Crystal; Space group; Theory; Result; expt.
In3Cu2La3; P-62m, no. 189; r²SCAN; "partial DOS of La 5d states at E_F per eV and La atom 0.79; partial DOS of La 4f states at E_F per eV and La atom 0.077; partial DOS of Cu 3d states at E_F per eV and Cu atom 0.077; partial DOS of In 5s states at E_F per eV and In atom 0.026; partial DOS of In 5p states at E_F per eV and In atom 0.43"; -
chalcopyrite copper gallium disulfide; -; r²SCAN; "conduction-band effective mass parallel to the ab plane 0.19 m0; electron mass parallel to the c-axis 0.18 m0"; electron mass = 0.13 m_e (phase-shift-difference)
In6GaSn2; C2/m; r²SCAN; "minimum gallium–tin bond distance d_min 3.03 Å; minimum indium–tin bond distance d_min 3.09 Å; In–In nearest-neighbor distance 3.13 Å"; -
Sr3MgIn3; C2/m; r²SCAN; "mean Bader atomic volume of strontium 23.8 Å3; mean Bader atomic volume of magnesium 12.8 Å3; mean Bader atomic volume of indium 51.4 Å3"; -
Ca5Ta4O15; P-3c1; r²SCAN; E_coh with spin-orbit coupling 6.73 eV per atom; -
Au2K2Cs2O; C2/m, no. 12; r²SCAN; "E_above_hull 65 meV atom⁻¹; cohesive energy per atom 2.46 eV per atom; density ρ 5.07 g/cm^3; E_form (SOC) -0.607 eV per atom"; -
Al5Pt6Mn; C2/m, no. 12; r²SCAN; net magnetic moment μ 0.0 μB per atom; -
TiPdO4; Cmmm, no. 65; r²SCAN; bulk elastic modulus 236 GPa; -
IrPdSr3O6; C2/c, no. 15; r²SCAN; "minimum iridium–oxygen bond distance d_min 2.01 Å; minimum palladium–oxygen bond distance d_min 2.05 Å; minimum strontium–oxygen bond distance d_min 2.49 Å"; -
PdSnS3; C2/m; r2SCAN+rVV10; "minimum palladium–sulfur bond distance d_min 2.35 Å; minimum tin–sulfur bond distance d_min 2.39 Å"; -
ZrAgSi2O7; C2, no. 5; r2SCAN shifted to the HSE06 gap; "calculated energy difference ΔE (absorption onset minus band gap) 0.09 eV; direct optical absorption onset E_onset at 10 μm⁻¹ 2.19 eV; direct optical absorption coefficient α at λ = 589 nm 0.00 per μm; ideal solar cell efficiency for a 0.5 μm thick absorber with direct absorption only 18.2 %"; -
VMnAs; P4/nmm; r²SCAN; net magnetic moment μ 0.0 μB per atom; -